First-principles data

HfSe₂S (#11) by HSE06+D3 → ΔE_f -1.30 eV per atom